Calculated properties

Q: What does HSE06 give for Cu2HfSe2S [P21/m] (remark: doubtful: it includes the strain energy of another functional's geometry)?
A: The energy of mixing from Cu2HfS3 and Cu2HfSe3 in the P21/m structure is -1.971 meV/atom.